First-principles data

At the r²SCAN on HSE06 geometries level, La_Zr in monoclinic ZrO₂ [P2₁/c] (charge 0, spin 1/2, about C1 symmetry, nucleus: Zr with 7 O at 2.01 to 2.34 Å, 2.12 Å from the atom with the most spin) (remark: a lower, rearranged state exists; the isotropic part is numerically unsure by about 3 MHz; the isotropic part lacks core polarization; in a test radical the isotropic part was over 25% off the all-electron value) shows a ⁹¹Zr isotropic hyperfine coupling constant of 11.6 MHz.
At the DD-PBE0 on HSE06 geometries level, Ti on Hf's site in HfZrO4 [Pc] (polar orthorhombic phase, Hf and Zr in alternate (001) planes, charge +2, spin 1, about C1 symmetry, nucleus: Zr with 7 O at 2.10 to 2.23 Å, 2.19 Å from the atom with the most spin) (remark: hardly checked against measurements for such a metal; a lower, rearranged state exists; the isotropic part is numerically unsure by about 3 MHz; the isotropic part lacks core polarization) shows a ⁹¹Zr isotropic hyperfine coupling constant of 5.72 MHz.